Relaxed structures from a DFT study of the reaction C2H5* → H* + C2H4(g) (β-hydride elimination; the group's β H atom goes to a surface Sb atom that is bonded to its site) at two bonded surface atoms (Al-C2H5 and bare Sb) on otherwise clean AlSb(110)

They can include metastable forms and reference structures, such as a clean host or a free molecule. Learned potentials proposed many of the starting structures, and made any amorphous part.

A slab (Al30C2H17Sb30, net moment 1 μB), relaxed in r2SCAN+rVV10 with the first 24 atoms held:
79
Lattice="13.0637 0 0 0 12.3166 0 0 0 27.5" pbc="T T F"
H 2.177 3.626 6
H 6.532 3.626 6
H 10.886 3.626 6
H 2.177 9.784 6
H 6.532 9.784 6
H 10.886 9.784 6
H 0 0.912 6.114
H 4.355 0.912 6.114
H 8.709 0.912 6.114
H 0 7.071 6.114
H 4.355 7.071 6.114
H 8.709 7.071 6.114
Al 0 0 7.404
Al 4.355 0 7.404
Al 8.709 0 7.404
Sb 2.177 4.619 7.404
Sb 6.532 4.619 7.404
Sb 10.886 4.619 7.404
Al 0 6.158 7.404
Al 4.355 6.158 7.404
Al 8.709 6.158 7.404
Sb 2.177 10.777 7.404
Sb 6.532 10.777 7.404
Sb 10.886 10.777 7.404
Al 6.533 2.99 9.528
Al 2.179 9.158 9.547
Al 10.89 9.162 9.547
Sb 0.004 1.467 9.602
Sb 4.352 1.46 9.608
Sb 8.712 1.458 9.61
Al 2.18 3.006 9.55
Al 10.887 3.002 9.551
Sb 0 7.621 9.609
Sb 4.352 7.615 9.617
Sb 8.708 7.632 9.599
Al 6.522 9.162 9.552
Sb 6.529 4.544 11.704
Al 8.716 6.078 11.742
Sb 2.175 4.523 11.757
Sb 10.89 4.529 11.758
Al 0.007 6.081 11.767
Al 4.34 6.078 11.784
Sb 2.173 10.668 11.761
Sb 6.525 10.669 11.772
Sb 10.897 10.686 11.751
Al 0.006 12.239 11.752
Al 4.346 12.222 11.757
Al 8.705 12.218 11.757
Sb 0.006 1.503 13.909
Sb 4.317 1.488 13.919
Sb 8.714 1.487 13.92
Al 6.512 2.989 13.89
Sb 8.722 7.693 13.882
Al 10.886 3.043 14.005
Al 2.165 3.087 14.033
Sb 0.016 7.626 13.953
Sb 4.355 7.57 13.978
Al 2.207 9.179 14.015
Al 6.483 9.18 14.031
Al 10.923 9.21 14.003
Al 0.033 5.58 15.632
Al 8.867 5.681 15.558
Al -0.001 11.782 15.569
Al 4.349 11.766 15.582
Al 8.708 11.759 15.574
Sb 6.452 4.711 15.916
Al 4.099 6.116 16.247
Sb 2.158 4.281 16.402
Sb 10.911 4.296 16.392
Sb 2.168 10.502 16.355
Sb 6.532 10.504 16.368
Sb 10.892 10.5 16.356
H 5.155 7.843 17.785
C 4.295 7.172 17.895
H 3.419 7.829 17.971
H 5.321 5.689 19.129
C 4.432 6.325 19.164
H 3.572 5.665 19.304
H 4.514 6.946 20.06

A slab (Al30H13Sb30, net moment 1 μB), relaxed in r2SCAN+rVV10 with the first 24 atoms held:
73
Lattice="13.0637 0 0 0 12.3166 0 0 0 27.5" pbc="T T F"
H 2.177 3.626 6
H 6.532 3.626 6
H 10.886 3.626 6
H 2.177 9.784 6
H 6.532 9.784 6
H 10.886 9.784 6
H 0 0.912 6.114
H 4.355 0.912 6.114
H 8.709 0.912 6.114
H 0 7.071 6.114
H 4.355 7.071 6.114
H 8.709 7.071 6.114
Al 0 0 7.404
Al 4.355 0 7.404
Al 8.709 0 7.404
Sb 2.177 4.619 7.404
Sb 6.532 4.619 7.404
Sb 10.886 4.619 7.404
Al 0 6.158 7.404
Al 4.355 6.158 7.404
Al 8.709 6.158 7.404
Sb 2.177 10.777 7.404
Sb 6.532 10.777 7.404
Sb 10.886 10.777 7.404
Al 6.532 2.991 9.531
Al 2.179 9.16 9.547
Al 10.892 9.159 9.544
Sb 0.003 1.467 9.604
Sb 4.352 1.46 9.611
Sb 8.712 1.457 9.612
Al 2.178 3.005 9.552
Al 10.887 3 9.551
Sb 0.001 7.619 9.608
Sb 4.352 7.619 9.609
Sb 8.708 7.63 9.6
Al 6.523 9.162 9.551
Sb 6.527 4.538 11.714
Al 8.72 6.068 11.737
Sb 10.901 10.681 11.749
Sb 2.177 4.521 11.762
Sb 10.892 4.517 11.765
Al 0.005 6.074 11.762
Al 4.341 6.079 11.771
Sb 2.17 10.676 11.757
Sb 6.526 10.672 11.771
Al 0.004 12.242 11.757
Al 4.346 12.227 11.763
Al 8.712 12.212 11.756
Sb 0.016 1.495 13.927
Sb 4.317 1.487 13.938
Sb 8.721 1.465 13.931
Al 6.524 2.968 13.875
Sb 0.015 7.623 13.941
Sb 4.345 7.588 13.949
Sb 8.721 7.678 13.876
Al 10.891 3.031 14.018
Al 2.204 9.18 13.999
Al 6.486 9.176 14.02
Al 10.918 9.199 13.996
Al 2.17 3.102 14.05
Al 0.032 5.587 15.629
Al 8.902 5.697 15.57
Al 4.35 11.745 15.586
Al 8.706 11.728 15.578
Al 0.005 11.758 15.572
Sb 6.476 4.691 15.95
Al 4.136 6.115 16.18
Sb 2.166 4.315 16.424
Sb 10.923 4.293 16.407
Sb 2.173 10.471 16.357
Sb 6.527 10.471 16.371
Sb 10.894 10.476 16.356
H 6.68 3.617 17.255
